At the HSE06 on r²SCAN geometries level, a Ga atom (bonded to 5 O; to 4 O without the defect; 3.47 Å from the defect) at an O vacancy (charge +2; the missing O was bonded to 3 Ga and 1 Zn; nearest metals Ga at 1.9 Å, Ga at 2.3 Å, Zn at 2.5 Å, Ga at 2.8 Å and Ga at 3.0 Å) in amorphous Ga-Zn oxide (Ga:Zn = 5:1) (remark: such values missed their lab check; a learned potential made the glass; includes a lasting rearrangement of the glass) shows a ⁷¹Ga quadrupole coupling constant (C_Q) of -8.9 MHz.
At the r²SCAN level, a Ga atom (bonded to 4 O; 3.45 Å from the defect) at an O vacancy holding one H (charge -1; as H on metal; the missing O was bonded to 2 Ga and 1 Zn; nearest metals Ga at 1.5 Å, Ga at 1.5 Å, Zn at 2.0 Å, Zn at 3.8 Å and In at 3.8 Å) in amorphous InGaZnO$_{4}$ (a-InGaZnO$_{4}$) (remark: such values missed their lab check; a learned potential made the glass; metals trap two of the electrons, and in HSE06 such forms are almost never as stable as charge +1) shows a ⁷¹Ga quadrupole coupling constant (C_Q) of 10.4 MHz and a quadrupolar asymmetry parameter η$_{Q}$ of 0.50.
At the r²SCAN level, a Ga atom (neighbours O at 1.81, 1.82, 1.86 and 1.92 Å; nearest metal Ga at 2.76 Å; 2.17 Å from the defect) at an O vacancy (charge +2; the missing O was bonded to 1 In and 2 Ga; nearest metals Ga at 2.2 Å, In at 2.3 Å, Ga at 2.7 Å, Ga at 2.9 Å and Ga at 3.3 Å) in amorphous In-Ga oxide (In:Ga = 1:5) (remark: such values missed their lab check; a learned potential made the glass; the sign means little, as η is near 1) shows a ⁷¹Ga quadrupole coupling constant (C_Q) of 21.3 MHz and a quadrupolar asymmetry parameter η$_{Q}$ of 0.99.
According to LAK on r²SCAN geometries, a Ga atom (bonded to 4 O; 3.13 Å from the defect) at an O vacancy (charge +2; the missing O was bonded to 2 In and 1 Ga; nearest metals In at 1.6 Å, Ga at 2.6 Å, In at 2.6 Å, Ga at 3.1 Å and Ga at 3.6 Å) in amorphous In-Ga-O with In:Ga = 1:2 (remark: such values missed their lab check; a learned potential made the glass; includes a lasting rearrangement of the glass) has a ⁷¹Ga quadrupole coupling constant (C_Q) of 25.0 MHz.
According to r²SCAN, a Ga atom (bonded to 4 O; 2.82 Å from the defect) at an O vacancy holding one H (charge +1; as H on metal; the missing O was bonded to 3 Ga; nearest metals Ga at 1.9 Å, Ga at 2.4 Å, Ga at 2.8 Å, Zn at 2.9 Å and Zn at 3.4 Å) in amorphous Ga-Zn oxide (Ga:Zn = 1:1) (remark: such values missed their lab check; a learned potential made the glass) has a ⁷¹Ga quadrupole coupling constant (C_Q) of -19.9 MHz and a quadrupolar asymmetry parameter η$_{Q}$ of 0.75.
According to LAK on r²SCAN geometries, a Ga atom (bonded to 4 O; 3.70 Å from the defect) at interstitial H (charge +1; as a hydroxyl; nearest metals In at 2.7 Å, In at 2.7 Å, In at 2.8 Å, Ga at 3.0 Å and Ga at 3.4 Å) in amorphous In-Ga-O with In:Ga = 1:1 (remark: such values missed their lab check; a learned potential made the glass) has a ⁷¹Ga quadrupole coupling constant (C_Q) of -17.7 MHz.
At the HSE06 on r²SCAN geometries level, a Ga atom (bonded to 4 O; 3.80 Å from the defect) at an O vacancy (charge 0; the missing O was bonded to 3 In; nearest metals In at 1.7 Å, In at 2.0 Å, In at 2.3 Å, Ga at 3.0 Å and Ga at 3.5 Å) in amorphous multicomponent oxide with In, Ga and Zn cations in a mole ratio of 3:2:1 (remark: such values missed their lab check; a learned potential made the glass) shows a ⁷¹Ga quadrupole coupling constant (C_Q) of 15.4 MHz.
At the HSE06 on r²SCAN geometries level, a Ga atom (bonded to 4 O at 1.81 to 1.89 Å) in amorphous Ga-Zn oxide (Ga:Zn = 2:1) (defect-free, quenched sample 5) (remark: such values missed their lab check; a learned potential made the glass) shows a ⁷¹Ga quadrupole coupling constant (C_Q) of 17.1 MHz.
At the HSE06 on r²SCAN geometries level, a Ga atom (neighbours O at 1.83, 1.85, 1.87 and 1.91 Å; nearest metal Ga at 3.19 Å; 2.42 Å from the defect) at interstitial H (charge +1; as a hydroxyl; nearest metals Ga at 2.3 Å, Zn at 2.3 Å, Ga at 2.4 Å, Ga at 2.5 Å and In at 2.8 Å) in amorphous In-Ga-Zn oxide (In:Ga:Zn = 1:4:1) (remark: such values missed their lab check; a learned potential made the glass) shows a ⁷¹Ga quadrupole coupling constant (C_Q) of 20.4 MHz and a quadrupolar asymmetry parameter η$_{Q}$ of 0.56.
At the r²SCAN level, a Ga atom (bonded to 4 O at 1.82 to 1.84 Å) in amorphous multicomponent oxide with In, Ga and Zn cations in a mole ratio of 2:3:1 (quenched sample no. 6, free of defects) (remark: such values missed their lab check; a learned potential made the glass) shows a ⁷¹Ga quadrupole coupling constant (C_Q) of 18.8 MHz and a quadrupolar asymmetry parameter η$_{Q}$ of 0.33.
At the HSE06 on r²SCAN geometries level, a Ga atom (bonded to 4 O; 2.47 Å from the defect) at an O vacancy holding two H (charge +2; as one H on metal and a hydroxyl; the missing O was bonded to 4 Zn; nearest metals Zn at 1.9 Å, Zn at 1.9 Å, Zn at 2.0 Å, Zn at 2.0 Å and Ga at 3.6 Å) in amorphous multicomponent oxide with In, Ga and Zn cations in a mole ratio of 5:1:6 (remark: such values missed their lab check; a learned potential made the glass) shows a ⁷¹Ga quadrupole coupling constant (C_Q) of -12.2 MHz.
According to HSE06 on r²SCAN geometries, a Ga atom (bonded to 5 O; 3.74 Å from the defect) at an O vacancy (charge +2; the missing O was bonded to 4 Ga; nearest metals Ga at 2.1 Å, Ga at 2.2 Å, Ga at 2.3 Å, Ga at 2.5 Å and Ga at 3.4 Å) in amorphous Ga2O3 (remark: such values missed their lab check; a learned potential made the glass) has a ⁷¹Ga quadrupole coupling constant (C_Q) of 16.7 MHz.
At the HSE06 on r²SCAN geometries level, a Ga atom (bonded to 4 O at 1.80 to 1.88 Å) (the highest in coupling of 3 such) in amorphous Ga-Zn-O with Ga:Zn = 1:2 (quenched sample no. 4, free of defects) (remark: such values missed their lab check; a learned potential made the glass) shows a ⁷¹Ga quadrupole coupling constant (C_Q) of 18.5 MHz.
According to LAK on r²SCAN geometries, a Ga atom (bonded to 4 O; 4.00 Å from the defect) at interstitial H (charge -1; as H on metal; nearest metals Zn at 1.6 Å, Zn at 1.8 Å, Zn at 3.0 Å, Zn at 3.6 Å and Ga at 3.7 Å) in amorphous multicomponent oxide with In, Ga and Zn cations in a mole ratio of 3:1:2 (remark: such values missed their lab check; a learned potential made the glass; usually not the lowest form at this charge; includes a lasting rearrangement of the glass) has a ⁷¹Ga quadrupole coupling constant (C_Q) of -14.7 MHz.
According to HSE06 on r²SCAN geometries, a Ga atom (bonded to 6 O at 1.97 to 2.08 Å) in amorphous In-Ga-O with In:Ga = 3:1 (quenched sample no. 7, free of defects) (remark: such values missed their lab check; a learned potential made the glass) has a ⁷¹Ga quadrupole coupling constant (C_Q) of -14.9 MHz.
According to LAK on r²SCAN geometries, a Ga atom (bonded to 5 O; to 4 O without the defect; 2.84 Å from the defect) at interstitial H (charge -1; as a hydroxyl; nearest metals In at 2.6 Å, In at 2.6 Å, Ga at 2.7 Å, Ga at 2.8 Å and Ga at 3.0 Å) in amorphous multicomponent oxide with In, Ga and Zn cations in a mole ratio of 1:2:1 (remark: such values missed their lab check; a learned potential made the glass; metals trap two of the electrons, and in HSE06 such forms are almost never as stable as charge +1; includes a lasting rearrangement of the glass; the sign means little, as η is near 1) has a ⁷¹Ga quadrupole coupling constant (C_Q) of 24.6 MHz.
According to r²SCAN, a Ga atom (bonded to 4 O; 3.74 Å from the defect) at an O vacancy (charge +2; the missing O was bonded to 3 In; nearest metals In at 1.8 Å, In at 2.1 Å, In at 2.5 Å, In at 3.3 Å and Ga at 3.3 Å) in amorphous In-Ga-O with In:Ga = 2:1 (remark: such values missed their lab check; a learned potential made the glass; includes a lasting rearrangement of the glass) has a ⁷¹Ga quadrupole coupling constant (C_Q) of -7.7 MHz and a quadrupolar asymmetry parameter η$_{Q}$ of 0.87.
At the HSE06 on r²SCAN geometries level, a Ga atom (bonded to 4 O; 3.73 Å from the defect) at an O vacancy holding one H (charge +1; as H on metal; the missing O was bonded to 1 Ga and 3 Zn; nearest metals Ga at 1.7 Å, Zn at 2.0 Å, Zn at 2.1 Å, Zn at 2.6 Å and Zn at 3.4 Å) in amorphous multicomponent oxide with In, Ga and Zn cations in a mole ratio of 1:3:6 (remark: such values missed their lab check; a learned potential made the glass) shows a ⁷¹Ga quadrupole coupling constant (C_Q) of 20.0 MHz.
At the HSE06 on r²SCAN geometries level, a Ga atom (bonded to 4 O; 3.64 Å from the defect) at interstitial H (charge -1; as a hydroxyl; nearest metals Ga at 2.5 Å, Zn at 2.5 Å, Zn at 2.6 Å, Ga at 2.7 Å and In at 2.9 Å) in amorphous multicomponent oxide with In, Ga and Zn cations in a mole ratio of 1:3:2 (remark: such values missed their lab check; a learned potential made the glass; metals trap two of the electrons, and in HSE06 such forms are almost never as stable as charge +1; includes a lasting rearrangement of the glass; the sign means little, as η is near 1) shows a ⁷¹Ga quadrupole coupling constant (C_Q) of -20.3 MHz.